near-interface N_O in an a-Al2O3/a-InGa3Zn2O8 stack, 2.5 Å from interface 1 in a-InGa3Zn2O8, coordinated by 2 Ga and 2 Zn by TASK (remark: one site in one model; shallow levels aren't counted; includes a wider rearrangement of the stack; a more oxidized form may be more stable) → stable defect charge at EF − EV = 0, with EV that of a-InGa3Zn2O8 5 e, q(EF = E_CBM), a-InGa3Zn2O8 -1 e